formula & space group & case & theory & remark & result \\
\hline
the reaction AlH(CH3)2* → Al(CH3)2* + H* on Al/Ir-terminated IrAl(110) precovered with 7.8 Cl per nm² & - & 1.02 nm² cell & r²SCAN+rVV10//rev-vdW-DF2 & the same calculation in rev-vdW-DF2 missed its lab check on clean surfaces' barriers; the saddle has no imaginary mode on a rigid slab; the layer rearranges into a higher form than its reference, and a lower one may exist; the clean surface was searched harder than the layer; the saddle is mainly another motion than the bond's breaking; it binds differently on the clean surface; the clean surface's value is doubtful; the top lies below the separated reactants or products & change in apparent activation energy relative to the clean surface, both measured from the gas phase 0.78 eV \\
O vacancy with added NH near the interface of HfO2/SiO2 on Si(001) (model 2) & - & 0.0 Å into the Si from interface 1, the upper (001) face of Si against SiO2 & HSE06 & one site in one model; not checked against measurements & energy released on binding a free NH radical (positive if bound), charge 0 throughout 5.52 eV; binding energy (positive if bound) relative to a free NH radical, Fermi level at the VBM of Si 5.52 eV; binding energy (positive if bound) relative to a free NH radical, Fermi level at mid-gap of Si 5.52 eV; binding energy (positive if bound) relative to a free NH radical, Fermi level at the CBM of Si 5.52 eV \\
h-BN & P63/mmc & Mg on B's site next to Mg on B's site, at the measured lattice, charge -1, spin 1/2, about C1 symmetry, nucleus: N with 2 B at 1.40 to 1.41 Å and 1 Mg at 1.97 Å, 2.66 Å from the atom with the most spin & HSE06 & this charge is never the stable one & ¹⁴N isotropic hyperfine coupling constant 17.0 MHz; nitrogen-14 anisotropic hyperfine parameter (A∥ − a)/2 4.02 MHz; ¹⁴N nuclear quadrupole coupling constant -2.36 MHz; electric field gradient asymmetry parameter 0.43; spin-up minus spin-down electron count in the atom's Voronoi cell 0.071 electrons; atomic s spin population ρ$_s$ (PAW sphere) 0.007 electrons \\
TS2 for aqueous cleavage of the Ge-Ge bond of Ge(GeH$_3$)(OH)$_2$-GeH$_3$ (germanium cluster model) by OH⁻ & - & 2 further explicit waters, etchant at 1 mol/L, associative path; at this point: Ge-Ge breaks & B3LYP-D4/C-PCM & - & internuclear distance of the scissile Ge–Ge bond to the leaving group 3.375 Å; imaginary-mode frequency ν$_i$ (magnitude) 69 1/cm \\
CuAl2 & I4/mcm & randomly placed In atoms on Al sites, 6.2 per 100 lattice sites, or 9% of the Al sites & PBEsol & - & RMS atomic displacement from lattice sites 0.08 Å; largest principal strain against the perfect crystal at equal volume, in any cell, uncertain by up to 2 points 0.9 % \\
the aqueous cleavage of the Si-H bond of Si(SiH3)2(OH)-H (a cluster model of silicon) by water (helped by NH3) & - & 3 further explicit waters, etchant at 1 mol/L, associative path & ωB97M-V/SMD//B3LYP-D4 & this method missed its lab check; rough, as its top isn't a saddle & overall free-energy barrier ΔG‡ (25 °C, largest climb from the reactants or any earlier minimum) 72.6 kJ mol⁻¹; log10 of the Eyring rate constant per bond (s⁻¹) at 25 °C and 1 M etchant 0.1; log_10 of the per-bond second-order Eyring rate constant (M⁻¹ s⁻¹) at 25 °C in the dilute limit 0.1 \\
parallel MoS$_2$ bilayer whose stacking order changes from AbA BcB to AbA CaC as one layer slides over the other & - & at +1% biaxial strain, sites lettered from the bottom, anions in capitals & rev-vdW-DF2 & not checked against measurements; this method probably binds layers somewhat too strongly & interlayer cohesive energy 22.36 meV/Å²; barrier to relative in-plane translation of the layers 16.88 meV per unit cell; areal sliding energy barrier 1.910 meV/Å² \\
splitting of chemisorbed CH$_3$C(CH$_3$)NCHCHN into adsorbed CH$_3$C(CH$_2$)NCHCHN and a hydrogen adatom on Al-terminated NiAl(100) & - & - & rev-vdW-DF2 & not checked against measurements & Δ$_r$E for separately adsorbed species -0.45 eV \\
TiN(100) (clean surface) & - & Cl atom (bonded to Ti of the surface; one of 2 alike) of the adsorbed product of the step TiCl3* → TiCl2* + Cl* (earlier: TiCl4 dissociates at its bond to Cl), coverage 0.86 per nm² & r²SCAN+rVV10 & the product may have lower forms & Cl(adsorbate)-Ti(surface) bond distance 2.31 Å; z coordinate relative to the highest non-hydrogen atom of the slab without adsorbate 2.4 Å \\
bulk MgF2 & P42/mnm & etch reaction MgF2(s) + H2O(g) → MgF(OH)(g) + HF(g) & rev-vdW-DF2//r²SCAN+rVV10 & only r2SCAN+rVV10 has a lab check's verdict & overall ΔE per removed atom 4.49 eV \\
MgZnO2 & Pmc21 & Re on Mg's site, an ordered alloy & r²SCAN & - & Bader charge on Re for defect charge state q = +4 2.72 e; Bader charge on Re for defect charge state q = +3 2.43 e; Bader charge on Re for defect charge state q = 0 1.41 e \\
breakdown of Al(CH$_3$)$_2$F already adsorbed on rhodium (100) into Al(CH$_3$)F* and CH$_3$* & - & - & harmonic transition-state theory on RPBE//rev-vdW-DF2 & no saddle, as the path falls straight to the products; a reactant or product has no intact minimum & log10 k$_b$ (s⁻¹ per site, unit coverages) at 300 °C 6.1 \\
amorphous mixed oxide of indium, gallium and zinc in the atomic proportions 1:3:6 & - & O atom (neighbours Ga at 1.91 Å (which has 3 O), Zn at 1.93 Å (4 O), Zn at 2.00 Å (4 O), Zn at 2.00 Å (4 O); 3.81 Å from the defect) at an O vacancy holding one H (charge 0; as H on metal; the missing O was bonded to 1 In, 1 Ga and 1 Zn; nearest metals Ga at 2.1 Å, Zn at 2.2 Å, In at 2.2 Å, Zn at 3.3 Å and Zn at 3.5 Å) & HSE06 on r²SCAN geometries & a learned potential made the glass; it may ionize in a larger cell; this form is never the stable one in HSE06 & s contribution to the local spin moment in the PAW sphere 0.009 electrons; n$_p$↑ − n$_p$↓ within the atomic PAW sphere 0.045 electrons \\
gaseous SeMe(NiPr2)⁺ & - & doublet, cation of: (diisopropylamido)(methyl)selenium & ωB97X-D3(BJ) & the ion is at best metastable & charge on the Se atom from Hirshfeld population analysis (HPA) 0.37 e; Hirshfeld charge on the CH₃ ligand 0.16 e; Hirshfeld group charge of the N(i-Pr)₂ ligand 0.47 e; Hirshfeld spin population on the Se atom 0.41; Hirshfeld spin on the Me ligand 0.03; spin population on the N(iPr)2 ligand (Hirshfeld) 0.56 \\
amorphous gallium-zinc oxide (1:5 Ga:Zn) & - & Zn atom (bonded to 5 O; to 4 O without the defect; 2.41 Å from the defect) at interstitial H (charge -1; as a hydroxyl; nearest metals Zn at 2.4 Å, Zn at 2.5 Å, Zn at 2.6 Å, Zn at 2.6 Å and Zn at 2.8 Å) & r²SCAN & such values missed their lab check; a learned potential made the glass; it may ionize in a larger cell; metals trap two of the electrons, and in HSE06 such forms are almost never as stable as charge +1; includes a lasting rearrangement of the glass & ⁶⁷Zn NMR quadrupolar coupling parameter C_Q -15.7 MHz; quadrupolar asymmetry parameter η$_Q$ 0.65 \\
Al$_3$Ti (titanium trialuminide) & No. 139 & freestanding [001]-oriented nanowire, 0.75 nm in diameter,, D022 structure, 24 atoms per repeat, as Al18Ti6 & RPBE on rescaled r²SCAN geometries & partly reconstructed from the ideal cut & DOS at E$_F$ 0.535 states/(eV atom) \\
2H-WSe2 & P63/mmc & N on Se's site, net spin 1 μB at charge 0 and 0 μB at charge -1 & HISS & - & ΔQ (0/-1) 0.85 amu^½ Å; ΔR$_{max}$ between charge states 0 and -1 0.04 Å \\
Sn at the coincidence interface of Ru(0001) with Ti(0001) & - & substituting on the most open Ru site, one solute atom per 1.01 nm², matched at 16:13 surface cells, rotated by 13.9°, Ti strained by 2.2% and 2.2% & r²SCAN & not checked against measurements; an idealized interface, with no sites tried inside the Ti & impurity segregation energy with respect to the substitutional position in bulk Ru (negative = attractive) -0.39 eV \\
vapor-phase ligand metathesis of WH(CH$_3$)$_5$ with AlH$_3$ giving WH$_2$(CH$_3$)$_4$ and AlH$_2$(CH$_3$) & - & - & transition-state theory with Eckart tunneling on PBE0-D3(BJ)//ωB97X-D3(BJ) & not checked against measurements; in ωB97M-V at 300 °C it's limited by collisions, so only an upper bound; overstated, as the saddle lies below the reactants; the pair may be trapped as a complex & log₁₀ of the rate coefficient in cm³ molecule⁻¹ s⁻¹ at 100 °C in the high-pressure limit -9.4; log₁₀ of the rate coefficient in cm³ molecule⁻¹ s⁻¹ at 200 °C in the high-pressure limit -9.3; log₁₀ of the rate coefficient in cm³ molecule⁻¹ s⁻¹ at 300 °C in the high-pressure limit -9.3; log₁₀ of the rate coefficient in cm³ molecule⁻¹ s⁻¹ at 400 °C in the high-pressure limit -9.2 \\
the reaction RuCl4* + AlH3* → AlH3Cl* + RuCl3* on Al/Ru-terminated RuAl(110) & - & - & optB88-vdW//rev-vdW-DF2 & the same calculation in rev-vdW-DF2 missed its lab check; only an estimate, as no saddle converged; further bonds break past the saddle & E$_{TS}$ − E$_{IS}$, with the reactants adsorbed separately as the initial state 0.98 eV \\
4H-SiC (0001) bearing a single OH on each uppermost Si atom & - & ordered monolayer of the aminosilane C15H33NSi (O-H* + R-SiMe2(NMe2) → O-SiMe2R* + HNMe2, R = undec-10-enyl), 3.05 molecules per nm², 1 per cell & rev-vdW-DF2 & not checked against measurements; on the hexagonally stacked one of this polytype's two terraces; the reference surface relaxed to a lower form & monolayer formation energy per molecule from the uncoated substrate and the vapor (negative values favorable) -0.85 eV; energy change per unit area on reaction of the gas with the uncoated surface (negative if energy is released) -2.6 eV/nm² \\
hydroxylated α-cristobalite SiO$_2$(101) with 4.9 single silanols per nm² & - & reaction O-SiH2(NEt2)* + O3 → O-SiH(NEt2)(OOOH)* (oxidant's insertion; following O-H* + SiH2(NEt2)2 → O-SiH2(NEt2)* + HNEt2; the grafted Si is bonded to one O of the surface), 1.63 nm² cell & r²SCAN+rVV10 & - & transition-state interatomic distance of the Si–O bond made in the reaction 3.26 Å; transition-state interatomic distance of the H–O bond made in the reaction 1.44 Å; TS bond length of the Si–H bond that is cleaved 1.61 Å; ν$_i$(TS), lower bound 393 1/cm \\
monoclinic zirconium(IV) oxide & No. 14 & Ba-for-Zr substitution (BaZr), net spin 2 μB at charge +2 and 1 μB at charge +1 & HISS & the same atoms are lower as another defect; the host itself traps this carrier about as well; this method missed its lab check & (+2/+1) thermodynamic transition level above the valence band edge 1.05 eV; (+2/+1) thermodynamic transition level below the conduction band edge 5.08 eV \\
Zr-O bond breaking by HF$_2$⁻(aq) in ZrO$_2$ modeled as a Zr(OH)$_3$-OZr(OH)$_3$ cluster & - & 4 further explicit waters, etchant at 1 mol/L, a path on which the metal first binds the new group & ωB97M-V/SMD//B3LYP-D4 & this method missed its lab check; the metal has fewer neighbors than in many solids, so may react far more easily than its film; the metal may hold too few waters; ωB97M-V's barriers on metals are below measured ones; forms with a further bridge, which can be much lower, were left out & gas-phase electronic contribution to the activation free energy at 25 °C 72.1 kJ mol⁻¹; continuum solvation contribution to the Gibbs energy of activation at 25 °C -16.0 kJ mol⁻¹; contribution of the zero-point energy change to the free energy of activation at 25 °C -1.4 kJ mol⁻¹; thermal enthalpy component of the free energy barrier at 25 °C -3.3 kJ mol⁻¹; entropic contribution (−TΔS‡) to the Gibbs free energy of activation at 25 °C 6.1 kJ mol⁻¹ \\
the gas-phase protolysis TaHCl4 + H2 → TaH2Cl3 + HCl & - & - & transition-state theory with Eckart tunneling on ωB97M-V//ωB97X-D3(BJ) & this method missed its lab check on rates & log10 P$_{rxn}$ (per collision, T = 100 °C, high-pressure limit) -21.9; log10 P$_{rxn}$ (per collision, T = 200 °C, high-pressure limit) -17.9; log10 P$_{rxn}$ (per collision, T = 300 °C, high-pressure limit) -15.3; log10 P$_{rxn}$ (per collision, T = 400 °C, high-pressure limit) -13.5 \\
amorphous mixed oxide of indium, gallium and zinc in the atomic proportions 1:3:2 & - & O atom (bonded to 2 Ga and 1 Zn; 2.84 Å from the defect) at interstitial H (charge +1; as a hydroxyl; nearest metals Zn at 2.3 Å, Ga at 2.3 Å, Zn at 2.8 Å, Ga at 2.9 Å and Ga at 3.0 Å) & LAK on r²SCAN geometries & such values missed their lab check; a learned potential made the glass; includes a lasting rearrangement of the glass & ¹⁷O NMR quadrupolar coupling parameter C_Q 5.41 MHz \\
ZrN (zirconium(III) nitride) & No. 225 & Cr substituting for Zr at the cation-centred (111) coherent twin boundary & RPBE on r²SCAN geometries & not checked against measurements & segregation energy at the site closest to the fault plane (negative = bound) 0.285 eV; ΔE$_{seg}$ (most favorable site near the fault, negative = segregation favored) -0.034 eV \\
Si(100)-2×1 with the dangling bond of every dimer atom saturated by one H & - & etch step (*Si)2(*SiH)SiH + H(g) → (*Si)(*SiH)SiH2 + *Si• (H• breaking the Si-Si back bond; biaxially strained by +2%), 1.23 nm² cell & r²SCAN+rVV10 & - & new Si-H bond length in the product 1.50 Å \\
beta-Si3N4 & P63/m & Ir on Si's site, charge -1, spin 1, about Cs symmetry, nucleus: Ir with 5 N at 1.94 to 2.51 Å, part of the defect and with the most spin & r²SCAN on HSE06 geometries & transition-metal guests' couplings missed their lab check; the ground state is unsure; the orbital term is left out, and may be large; the isotropic part lacks core polarization; in a test radical the isotropic part was over 25% off the all-electron value & anisotropic ¹⁹³Ir hyperfine constant b (A∥ = a + 2b) -20.1 MHz \\
(01$\bar{1}$2) surface of α-AlF$_3$ at its hexacoordinate site & - & reaction AlI* + F* + SiI4(g) → AlI2* + SiFI3(g) at a top Al atom (originally bonded to 6 F), 1.92 nm² cell & ωB97M-V//r²SCAN+rVV10 & not checked against measurements; a state may be metastable & energy change on ligand uptake 0.47 eV \\
H$_2$S/zb-ZnS(110) (one molecule per top-layer Zn, 1/3 dissociated into SH and H) & - & band of the S-H stretch of hydrogen-bonded SH2 bonded to Zn (the lower in wavenumber of 2 such; one mode per cell) at the reacting site before the step S-H* + HfCl4 → S-HfCl3* + HCl, 1.2 nm² cell & rev-vdW-DF2 & - & ω$_{harm}$ 2019 1/cm \\
bare Ag(111) & - & reaction CoCp(CO)2 → Co(C5H5)(CO)* + CO* (dissociative adsorption), 1.15 nm² cell & transition-state theory on r²SCAN+rVV10 & this method missed its lab check on barriers & base-10 logarithm of the per-site rate (s⁻¹, per free site) of barrier crossing from the gas at 1 Torr and 100 °C 2.0; base-10 logarithm of the per-site rate (s⁻¹, per free site) of barrier crossing from the gas at 1 Torr and 200 °C 1.8; base-10 logarithm of the per-site rate (s⁻¹, per free site) of barrier crossing from the gas at 1 Torr and 300 °C 1.8; base-10 logarithm of the per-site rate (s⁻¹, per free site) of barrier crossing from the gas at 1 Torr and 400 °C 1.7; log₁₀ of the first-order rate constant for reaction from the adsorbed state, in s⁻¹, at 100 °C 4.1; log₁₀ of the first-order rate constant for reaction from the adsorbed state, in s⁻¹, at 200 °C 6.0 \\